Simulation summary

Au₇Zn (Fm3̄m) by PET-OMAD-S (machine-learned potential) => vL (polycrystal) 3.200 km s⁻¹, vt (polycrystal) 1.073 km s⁻¹, elastic Debye temperature θD 142.4 K
SnZrICl5 (P1) by DFT (PBEsol) => vL (polycrystal) 2.479 km s⁻¹, vt (polycrystal) 1.427 km s⁻¹, elastic Debye temperature θD 151.8 K
LaNiGa (C2/m) by DFT (PBEsol) => vL (polycrystal) 3.672 km s⁻¹, vt (polycrystal) 1.585 km s⁻¹, elastic Debye temperature θD 198.0 K
ZrRuIrAl (F-43m) by PET-OMat-S (machine-learned potential) => vL (polycrystal) 5.576 km s⁻¹, vt (polycrystal) 3.067 km s⁻¹, elastic Debye temperature θD 406.2 K